Simulation summary

* Cs4Te3O9 (1 1 0) surface in C2: r2SCAN surface formation energy 0.16 J m⁻²
* cubic perovskite BaMoO3: r²SCAN+rVV10 mass density 7.07 g/cm^3, decomposition energy (negative if stable) -45 meV per atom, E_coh 6.07 eV per atom, N(EF) 0.31 per eV per atom; vs observed: density 7.08 g/cm³ (cubic perovskite, theoretical density)
* CrRe4N3 in P-6m2: revTPSS atomic volume 10.5 A^3/atom
* Y4Pt4O13 in Imm2: r2SCAN calculated bandgap energy 0.94 eV
* DyInI3Br in P21/c: r²SCAN+rVV10 atomic volume 42.7 A^3/atom
* TlAuS in Cmce: r2SCAN atomic volume 26.0 A^3/atom
* V6Si4O17 in P1, temperature: 300: r²SCAN+U (remark: without scattering by spins) largest eigenvalue of κ_lat (r2SCAN+U, phonon BTE, T = 300 K) 10.16 W/(m K), κl,avg (300 K, isotopically pure, BTE, r²SCAN+U) 7.33 W/(m K), a-axis lattice thermal conductivity κ_lat at room temperature (r2SCAN+U, phonon BTE) 10.09 W/(m K), lattice contribution to the thermal conductivity along b at room temperature (Peierls–Boltzmann equation, r2SCAN with a Hubbard U correction) 9.28 W/(m K), lattice thermal conductivity along the c axis at room temperature (BTE, r2SCAN+U) 3.22 W/(m K)
* NaBr2Cl in Pnma: HSE06 calculated bandgap energy 2.50 eV